At the one-shot HSE06 on r2SCAN+rVV10 orbitals and geometries level, a free-standing (011) film of 8 cation layers cut from polar orthorhombic (Pca21) HfO2 (polar axis c, with 1 × (O replaced by 2 F) on each face per 37 Å² cell) (remark: not checked against measurements; the bare film is only metastable; it may have no barrier to the lower form; only metastable) shows a change in ionization potential relative to the bare film (from the bulk VBM, averaged over both surfaces) of 1.84 eV.